{"formula": "Cu7Si", "sg": "Fm-3m", "case": "-0.5% uniaxial strain along [110]", "xc": "GFN1-xTB (tight binding)", "minimum optical phonon frequency ω_min at the Γ point (imaginary modes negative) [cm-1]": 40.33}